Simulation summary

Na2HfGeO5 (P21/c) by r²SCAN+rVV10 -> bulk modulus 108 GPa
Ba1 Cu2 O4 (Imma, orthorhombic) by r²SCAN+U -> density 4.96 g/cm^3
ScAl13As14 (R3) by r²SCAN+rVV10 -> average volume per atom 23.1 A^3/atom
TiNb4S4 (P-1) by r2SCAN meta-GGA -> density 5.90 g/cm^3, energy relative to competing phases 23 meV per atom, cohesive energy Ec 5.81 eV per atom, density of states at the Fermi level 0.38 per eV per atom